| Crystal | Symmetry | System | Method | Isotropic ¹⁴N hyperfine coupling a [MHz] | Axial ¹⁴N hyperfine coupling b (A∥ = a + 2b) [MHz] | Quadrupole coupling eQVzz/h of ¹⁴N [MHz] | Field-gradient asymmetry η | Net spin on the atom (in its Voronoi cell) [electrons] | Net s spin on the atom (in its PAW sphere) [electrons] |
|---|---|---|---|---|---|---|---|---|---|
| β-N4Si3 | #176 | Si vacancy, charge 0, spin 1, about Cs symmetry, nucleus: N with 3 Si at 1.77 Å, 3.14 Å from the atom with the most spin | HSE | 1.55 | 0.88 | -2.53 | 0.29 | 0.032 | 0.002 |